Simulation summary

Compound & Symmetry & Theory & Result \\
\hline
TiV3Ge2C2 & P3m1 & r2SCAN & mean Bader basin volume (Ti) 9.1 Å³; mean Bader basin volume (V) 9.0 Å³; mean Bader basin volume (Ge) 19.0 Å³; mean Bader basin volume (C) 11.3 Å³ \\
TiRhAl & #189 & r2SCAN & mean Bader basin volume (Ti) 10.3 Å³; mean Bader basin volume (Rh) 26.1 Å³; mean Bader basin volume (Al) 8.5 Å³ \\
Yb & Fm-3m & r2SCAN & mean Bader basin volume (Yb) 35.1 Å³ \\
ZrTa₃V₈ & #156 & r2SCAN & mean Bader basin volume (Zr) 14.7 Å³; mean Bader basin volume (Ta) 18.8 Å³; mean Bader basin volume (V) 14.0 Å³ \\
HgZn2O3 & Fdd2 & r2SCAN & mean Bader basin volume (Hg) 20.3 Å³; mean Bader basin volume (Zn) 10.6 Å³; mean Bader basin volume (O) 13.0 Å³ \\
Hf₅In₂C₃ & #166 & r2SCAN & mean Bader basin volume (Hf) 13.6 Å³; mean Bader basin volume (In) 27.7 Å³; mean Bader basin volume (C) 14.2 Å³ \\
EuRh2Si2 & I4/mmm & r2SCAN & mean Bader basin volume (Eu) 17.7 Å³; mean Bader basin volume (Rh) 19.1 Å³; mean Bader basin volume (Si) 14.7 Å³ \\
C28H28MnN6O12 & P-1 & r2SCAN+rVV10 & mean Bader basin volume (N) 13.8 Å³; mean Bader basin volume (H) 4.4 Å³; mean Bader basin volume (Mn) 10.6 Å³; mean Bader basin volume (C) 9.0 Å³; mean Bader basin volume (O) 17.7 Å³ \\
Y₈PTe₄Se₃ & #166 & r2SCAN+rVV10 & mean Bader basin volume (Y) 16.5 Å³; mean Bader basin volume (P) 31.5 Å³; mean Bader basin volume (Te) 39.9 Å³; mean Bader basin volume (Se) 31.8 Å³ \\
Li2Cu2NpTe4 & C2/m & r2SCAN+rVV10 & mean Bader basin volume (Li) 4.3 Å³; mean Bader basin volume (Cu) 15.2 Å³; mean Bader basin volume (Np) 22.0 Å³; mean Bader basin volume (Te) 41.8 Å³ \\
CsZnNpTe₃ & #63 & r2SCAN+rVV10 & mean Bader basin volume (Cs) 39.4 Å³; mean Bader basin volume (Zn) 16.9 Å³; mean Bader basin volume (Np) 23.4 Å³; mean Bader basin volume (Te) 47.4 Å³ \\
NiRh₁₄Ir & #38 & r2SCAN & mean Bader basin volume (Ni) 10.3 Å³; mean Bader basin volume (Rh) 13.7 Å³; mean Bader basin volume (Ir) 15.5 Å³ \\
CsEu₂Cl₅ & #140 & r2SCAN+rVV10 & mean Bader basin volume (Cs) 36.1 Å³; mean Bader basin volume (Eu) 19.5 Å³; mean Bader basin volume (Cl) 31.2 Å³ \\
ScHf₂Al₉ & #123 & r2SCAN & mean Bader basin volume (Sc) 11.5 Å³; mean Bader basin volume (Hf) 17.1 Å³; mean Bader basin volume (Al) 17.4 Å³ \\
ScPdAg₂ & #59 & r2SCAN & mean Bader basin volume (Sc) 10.8 Å³; mean Bader basin volume (Pd) 20.5 Å³; mean Bader basin volume (Ag) 18.8 Å³ \\
Ti₅Rh₃ & #229 & r2SCAN & mean Bader basin volume (Ti) 10.9 Å³; mean Bader basin volume (Rh) 21.7 Å³ \\
Y2TiNi3Ge4 & P-4m2 & r2SCAN & mean Bader basin volume (Y) 15.2 Å³; mean Bader basin volume (Ti) 11.3 Å³; mean Bader basin volume (Ni) 15.4 Å³; mean Bader basin volume (Ge) 19.6 Å³ \\
GeAsSe & #52 & r2SCAN+rVV10 & mean Bader basin volume (Ge) 17.3 Å³; mean Bader basin volume (As) 26.9 Å³; mean Bader basin volume (Se) 32.9 Å³ \\
Mg₂PdAl₆ & #164 & r2SCAN & mean Bader basin volume (Mg) 7.0 Å³; mean Bader basin volume (Pd) 35.6 Å³; mean Bader basin volume (Al) 18.5 Å³ \\
Ni7GaSi2 & I4/mmm & r2SCAN & mean Bader basin volume (Ni) 12.0 Å³; mean Bader basin volume (Ga) 11.5 Å³; mean Bader basin volume (Si) 10.5 Å³ \\
Sc6Sb2As3Te & C2/m & r2SCAN & mean Bader basin volume (Sc) 11.7 Å³; mean Bader basin volume (Sb) 36.8 Å³; mean Bader basin volume (As) 31.5 Å³; mean Bader basin volume (Te) 36.3 Å³ \\
NdAu₃Al₇ & #167 & r2SCAN & mean Bader basin volume (Nd) 19.4 Å³; mean Bader basin volume (Au) 35.5 Å³; mean Bader basin volume (Al) 10.6 Å³ \\
LaY₃Al₈ & #160 & r2SCAN & mean Bader basin volume (La) 23.2 Å³; mean Bader basin volume (Y) 17.3 Å³; mean Bader basin volume (Al) 21.8 Å³ \\
LiLa(CN₂)₂ & #11 & r2SCAN & mean Bader basin volume (Li) 3.3 Å³; mean Bader basin volume (La) 18.9 Å³; mean Bader basin volume (C) 6.6 Å³; mean Bader basin volume (N) 16.7 Å³ \\